Calculated properties

## low-density a-InGaZnO<sub>4</sub> model with ρ = 5.53 g·cm⁻³, O atom (neighbours Zn at 1.90 Å (which has 4 O), Zn at 1.96 Å (4 O), Zn at 1.98 Å (4 O), Zn at 2.05 Å (5 O); 2.6 Å from the defect) at interstitial H (charge -1; as H on metal; nearest metals Zn at 1.6 Å, Zn at 1.7 Å, Zn at 2.5 Å, Zn at 2.9 Å and Zn at 3.1 Å)
HSE06 on r2SCAN geometries results
remark: such values missed their lab check; a learned potential made the glass; usually not the lowest form at this charge; includes a lasting rearrangement of the glass
¹⁷O quadrupolar coupling constant C_Q: 2.46 MHz
η (EFG): 0.43